First-principles data

At the r²SCAN+U level, Ba3Fe2GaO9 [P-3m1] shows a small-sphere absorption in water over the 400–700 nm range of 19 μm²/μm³ and a small-sphere absorption in water over the 700–1350 nm range of 16 μm²/μm³.
At the r2SCAN level, the Ru-Rh compound RuRh5 [P4/mmm] shows a small-sphere absorption in water over the 400–700 nm range of 6.1 μm²/μm³ and a small-sphere absorption in water over the 700–1350 nm range of 1.4 μm²/μm³.
According to r²SCAN+rVV10, YSnBi [Cmcm] has a small-sphere absorption in water over the 400–700 nm range of 16 μm²/μm³ and a small-sphere absorption in water over the 700–1350 nm range of 4.8 μm²/μm³.
At the r2SCAN level, SrCa2Ga6 [P6/mmm] shows a small-sphere absorption in water over the 400–700 nm range of 15 μm²/μm³ and a small-sphere absorption in water over the 700–1350 nm range of 6.7 μm²/μm³.
According to r²SCAN+rVV10, InAsTe3 [P21/m] has a small-sphere absorption in water over the 400–700 nm range of 8.1 μm²/μm³ and a small-sphere absorption in water over the 700–1350 nm range of 1.7 μm²/μm³.
According to r²SCAN+rVV10, La4YAs5 (lanthanum yttrium arsenide) [I4/m] has a small-sphere absorption in water over the 400–700 nm range of 10 μm²/μm³ and a small-sphere absorption in water over the 700–1350 nm range of 4.4 μm²/μm³.
At the r2SCAN level, Ni8As2P [C2/m] shows a small-sphere absorption in water over the 400–700 nm range of 18 μm²/μm³ and a small-sphere absorption in water over the 700–1350 nm range of 4.8 μm²/μm³.
At the r2SCAN level, the Nb-Au-Al compound Nb4AuAl [Cmmm] shows a small-sphere absorption in water over the 400–700 nm range of 13 μm²/μm³ and a small-sphere absorption in water over the 700–1350 nm range of 3.9 μm²/μm³.